DFT results

According to MACE-MPA-0 (machine-learned potential), ZnCa3O4 (R-3m) has a volume per atom of 13 Å³ per atom.
At the GGA-PBE level, zinc pyroarsenate (C2/m) (+2.4% biaxial strain in the (010) plane) shows a longest As–X distance (X = first-shell neighbor) of 1.754 Å and a (010) out-of-plane strain of -2.508 %.
According to DFT-LDA, SnTiS4 (P-3m1) (-1.6% biaxial strain in the (0001) plane) has a strain-induced change in total energy of 5.873 meV/atom and a mean biaxial stress (tension positive) of -3.029 GPa.
At the GGA-PBEsol level, Hg2CdS3 (Cm) (-3% biaxial strain in the (100) plane, other dimensions held) shows an average nearest-neighbor distance of 2.481 Å, a shortest S nearest-neighbour distance of 2.478 Å and a longest S–X distance (X = first-shell neighbor) of 2.507 Å.
According to PET-OMat-S+D3(BJ) (machine-learned potential), Sb4Se3Te3 (P-1) (remark: without LO-TO splitting) has a highest-frequency Γ mode without LO–TO splitting of 182 cm⁻¹.
According to r²SCAN+rVV10, titanium disulfide (P-3m1) (+3% biaxial strain in the (0001) plane) has a strain-induced change in total energy of 17.99 meV/atom and a mean biaxial stress (tension positive) of 4.921 GPa.
According to PBE+D3(BJ), ZrSnSe4 (P2/m) (+3% biaxial strain in the (100) plane) has a lattice parameter along the a axis of 5.817 Å, a unit-cell parameter b of 3.883 Å, a c-axis lattice parameter of 6.912 Å, a density of 5.600 g/cc, an average nearest-neighbor distance of 2.721 Å and a shortest Se nearest-neighbour distance of 2.703 Å.
At the GGA-PBEsol level, RuLuB (P-62m) (+2% biaxial strain in the (0001) plane) shows a lattice parameter along the a axis of 6.687 Å, a c-axis lattice parameter of 3.247 Å, a density of 11.37 g/cc, an average nearest-neighbor distance of 2.470 Å, a shortest Ru nearest-neighbour distance of 2.305 Å and a longest Ru–X distance (X = first-shell neighbor) of 2.903 Å.
At the DFT-LDA level, GaIn4P5 (Imm2) (-3.6% uniaxial strain along [001]) shows an electron effective mass of 0.06 m₀.
At the GGA-PBEsol level, nickel monosilicide (Pmmn) shows a density of electronic states g(E) within roughly 0.2 eV on either side of the Fermi level of 0.272 states/eV per atom and an avg. Fermi velocity vF of 5.797 10⁵ m/s.
At the PET-OMAD-S (machine-learned potential) level, silver lanthanum tungstate (C2/m) (-1% biaxial strain in the (001) plane) shows a strain-induced change in total energy of 0.814 meV/atom and a mean biaxial stress (tension positive) of -0.903 GPa.
At the GGA-PBEsol level, lead hafnate (Pnma) shows a ΔHf of -2.7 eV per atom.
According to GGA-PBEsol, GaAl3O6 (R3) (+1.5% biaxial strain in the (11-20) plane) has a strain-induced change in total energy of 5.309 meV/atom and a mean biaxial stress (tension positive) of 6.605 GPa.
At the MACE-MPA-0 (machine-learned potential) level, Hg4CdMg3O8 (Pm) shows a shear modulus (VRH average) of 20.18 GPa and an E_Hill of 54.88 GPa.
According to PBE+SOC, SnGe (P63/mmc) has a density of electronic states g(E) within roughly 0.2 eV on either side of the Fermi level of 0.515 states/eV per atom and an avg. Fermi velocity vF of 9.665 10⁵ m/s.
At the optB88-vdW level, alpha-germanium telluride (R3m) (remark: without LO-TO splitting) shows a highest-frequency Γ mode without LO–TO splitting of 164 cm⁻¹. In the lab, it shows a highest zone-centre phonon of 122 cm⁻¹ (rhombohedral, A1 mode, Raman).